Calculated properties

Within DFT (r2SCAN), an H atom (neighbours Zn at 1.66 Å (which has 3 O), In at 2.13 Å (4 O); nearest O at 2.61 and 2.68 Å) at an O vacancy holding two H (charge 0; as two H on metals; the missing O was bonded to 3 In and 1 Zn; nearest metals Zn at 1.9 Å, In at 2.2 Å, In at 2.2 Å, In at 2.3 Å and Ga at 3.1 Å) in amorphous InGaZnO4 (cooled at 3 K/ps) (remark: such values missed their lab check, which had only other elements; a learned potential made the glass) is found to have a nuclear quadrupole coupling constant C_Q of ²H of 0.058 MHz and an EFG asymmetry parameter η of 0.16.